Computed values

| Formula | Space group | System | Theory | Average nearest-neighbor distance at the 12-coordinate dopant site [angstrom] | per-atom volume change ΔV/V0 [%] |
|---|---|---|---|---|---|
| L12 Fe3Ge | - | Zr-on-Fe substitution, with 16.7% zirconium | DFT (PBEsol) | 2.626 | 5.526 |
| RhNb | P2/m | Ti-on-Nb substitution (site 1 of 2), substitution level 1/12 | DFT (r2SCAN) | 2.792 | 0.143 |